amorphous In-Ga-Zn oxide (In:Ga:Zn = 3:1:2), Zn atom (neighbours O at 1.90, 1.99 and 2.09 Å; H at 1.65 Å; nearest metal Zn at 2.77 Å; 1.65 Å from the defect) at an O vacancy holding one H (charge +1; as H on metal; the missing O was bonded to 1 In, 1 Ga and 2 Zn; nearest metals Zn at 2.0 Å, Zn at 2.0 Å, In at 2.5 Å, Ga at 2.9 Å and Ga at 3.2 Å) by r²SCAN ΔSCF (remark: not checked against measurements; a learned potential made the glass; without the cell's charged background, about 0.2 eV higher per unit of positive charge) => ΔBE(Zn 2p) relative to the Zn mean in the defect-free film 0.22 eV